Computed values

crystal, space group, theory, energy of formation [eV/atom]
SiGe2Sb4, P21/m, PET-OMAD-S (machine-learned potential), 0.31
monoclinic BiV3Li2O8, "C2/c, #15", PBE+U, -2.30
YGa3, Pm-3m, DFT (LDA), -0.60
monoclinic ordered Hf0.25Ti0.75O2, "Cm, #8", MACE-MPA-0+D3(BJ) (machine-learned potential), -3.33